## a-InGaZnO (In:Ga:Zn = 3:2:1), O atom (bonded to 1 In and 2 Ga; 3.36 Å from the defect) at an O vacancy (charge +2; the missing O was bonded to 1 In and 2 Ga; nearest metals In at 2.3 Å, Ga at 2.3 Å, Ga at 2.4 Å, In at 2.9 Å and In at 3.4 Å)
HSE06 on r²SCAN geometries results
remark: such values missed their lab check; a learned potential made the glass; includes a lasting rearrangement of the glass
nuclear quadrupole coupling constant C_Q of ¹⁷O: 5.76 MHz

## a 4-atom Bi cluster on monolayer MoTe2, lowest form found, unreacted with the surface
HSE06+D3(BJ)//r²SCAN+rVV10 results
remark: the same calculation in r2SCAN+rVV10 missed its lab check
cluster binding energy per atom vs. separated adatoms on the surface (positive = bound): 1.72 eV
binding energy per atom relative to free atoms (positive = bound): 2.40 eV
fragmentation energy into adsorbed clusters of 2 and 2 atoms: 3.04 eV

## Si0.5Ge0.5(100)-(2×1), with one H on each dimer atom, surface Si atom (bonded to H, Si and Ge, and to F of the adsorbate; level with the adsorbate-free surface's top heavy atom) beside reacted SF4 (split into F3S (on Ge) and F (on Si)), coverage 0.82 per nm²
HSE06 ΔSCF on r²SCAN+rVV10 geometries results
remark: its lab check passed, but had no case like this; one random arrangement of the alloy; other products may be lower
Si 2p3/2 binding energy (referenced to the vacuum level of the adsorbate-free surface, calibrated to one measured line): 105.27 eV
silicon 2p3/2 core-electron binding energy shift (ΔCEBE) from the same level in the substrate: 1.27 eV

## cubic ZrC (space group Fm-3m), zinc diffusing by the vacancy mechanism, on C's site, paired with a vacancy of C, rich limits set by the pure elements or spontaneous vacancies, ignoring other compounds
r2SCAN results
remark: this method missed its lab check; diffusion in real samples may be far faster
diffusion activation energy at the equilibrium vacancy concentration under Zr-rich conditions: 3.15 eV
diffusion activation energy at the equilibrium vacancy concentration under C-rich conditions: 4.30 eV